the reaction Cu(hfac)2(g) + CH3CH(CH3)OH(g) → Cu(s) + 2 Hhfac(g) + CH3C(CH3)O(g), Hhfac: hexafluoroacetylacetone (enol), hfac: hexafluoroacetylacetonate by ωB97M(2) with measured sublimation enthalpies (remark: the same calculation in ωB97M-V missed its lab check) -> reaction enthalpy at 298 K -0.15 eV
reaction Mo((CH3)3CN)2Cl2(g) + 2 Al(CH3)3(g) → Mo(s) + 2 Al(CH3)2Cl(g) + 2 CH3C(CH2)CH3(g) + 1/2 HCN(g) + 3/4 H2(g) + 3/4 N2(g) + 3/2 CH4(g) by ωB97M(2) with measured sublimation enthalpies (remark: the same calculation in ωB97M-V missed its lab check) -> reaction enthalpy at 298 K -0.73 eV
reaction 3 Al(CH3CH(CH2)CH3)3(g) + 1/2 [Cu(Me-amd)]2(g) → CuAl2(s) + Al(CH3CH(CH2)CH3)2(Me-amd)(g) + 7 CH3C(CH2)CH3(g) + 7/2 H2(g), Me-amd: N,N'-dimethylacetamidinate by ωB97M-V with measured sublimation enthalpies and rev-vdW-DF2's formation energy of the solid (remark: this method missed its lab check) -> reaction enthalpy at 298 K 2.32 eV
reaction TiCpCl3(g) + 17 AlH(CH3)2(g) → TiAl(s) + 13 Al(CH3)3(g) + 3 AlCl(g) + 7/2 H2(g) by CCSD(T) with measured sublimation enthalpies and rev-vdW-DF2's formation energy of the solid -> reaction enthalpy at 298 K -4.76 eV